First-principles data

thermal ALD of NbSi2 on Si-terminated NbSi2(10-12) from NbCp(CO)4, then SiH2I2, doses: 10 Pa for 2 s then 100 Pa for 10 s, with 5 s purges by a mean-field microkinetic model on rev-vdW-DF2 (worse than guessing on published processes) (remark: this model missed its lab check; the model has no sink for the precursor's carbon, so any that stays limits growth; saturation is unsure, as dense layers rebuild the surface; no growth of NbSi2, with solid SiC favoured; that may be false, as this functional puts deposition too far uphill) → net Nb loading per cycle at T = 100 °C 0.00 atoms/nm², net Si loading per cycle at T = 100 °C 0.00 atoms/nm², net Nb loading per cycle at T = 200 °C 0.00 atoms/nm², net Si loading per cycle at T = 200 °C 0.00 atoms/nm², net Nb loading per cycle at T = 300 °C 0.00 atoms/nm², net Si loading per cycle at T = 300 °C 0.00 atoms/nm²